{"compound": "cobalt disilicide", "space_group": "Fm-3m, cubic", "system": "one extra Sb atom, kick-out configuration on an Si site", "method": "RPBE", "remark": "not checked against measurements; a lower pair with a displaced host atom isn't counted; probably only metastable against splitting into two defects", "E_f − E_f,min for Sb sites, Co-rich limit bounded by zero native defect formation energy [eV]": 1.71, "E_f − E_f,min for Sb sites, Si-rich limit bounded by zero native defect formation energy [eV]": 1.26, "relative formation energy of Sb (most stable site = 0) at chemical potentials midway between the two limits [eV]": 1.49}